- ordered In₀.₅Al₀.₅Se (space group P4/mmm): LDA DOS near EF (about ±0.2 eV) 0.457 states/eV per atom, average Fermi velocity 8.166 10⁵ m/s
- SrAg₃ (space group Pmmn): MACE-MPA-0 (machine-learned potential) mean atomic volume 25 Å3/atom
- Cs5AuAsP (space group R-3m), R-3m order with 100% unlike pairs: PBEsol electron effective mass m* 0.42 m₀
- Ti₂RuNi₂Pt₅ (space group P4/mmm), same cell size and shape as Ti₂RuNi₂Al₅: HSE06 calculated band-gap energy 0.0 eV
- Y₄Ir₃Au (space group P4/mmm): LDA (remark: doubtful) DOS near EF (about ±0.2 eV) 0.466 states/eV per atom
- B₂PAs (space group P3m1): PBEsol lowest zone-center optical phonon frequency (negative if imaginary) 169.3 cm^-1, ε∞ (isotropic average) 9.497, n_avg (long-wavelength limit, mean over directions) 3.082, signed birefringence (nε − nω) 0.111
- AuInSn₄ (space group I4̄m2), same cell size and shape as AuAgSn₄: BEEF-vdW DOS near EF (about ±0.2 eV) 0.555 states/eV per atom
- CaIrGaSn (space group Cmc21), at 2 GPa: TM DOS near EF (about ±0.2 eV) 0.474 states/eV per atom
- Fe3Zn (space group Immm): MACE-MPA-0 (machine-learned potential) incompressibility 158 GPa
- NpNi₂Pb₂ (space group I4/mmm): LDA magnetic moment per atom 0.0 μ_B/atom
- 1T-tungsten disulphide: vdW-DF2 incompressibility 45 GPa [experiment: WS2 (P63/mmc): bulk modulus = 61 GPa]
- BaAl2Ga2O7 (space group P63/m), at 3 GPa: PBEsol calculated band-gap energy 4.1 eV
- YPt5As (space group P4/mmm): PBEsol ΔEf -0.7 eV atom⁻¹
- SrRuFeO6 (space group P-31c), -3% biaxial strain in the (0001) plane: PBEsol+SOC (remark: doubtful: the cells may be in different spin or electronic states, so their differences needn't come from the stated change) magnetic moment per atom 0.4 μ_B/atom
- Rb₂MgCaF₆ (space group Fm3̄m): PET-MAD-S 1.6 (machine-learned potential) (remark: without LO-TO splitting) highest optical phonon frequency at Γ 478 cm^-1
- TiFe₂Zn (space group P4/mmm): r2SCAN (remark: doubtful) DOS near EF (about ±0.2 eV) 0.671 states/eV per atom, average Fermi velocity 2.854 10⁵ m/s, spin polarization near the Fermi level -58.28 %, largest local magnetic moment (spin contribution) 2.417 Bohr magnetons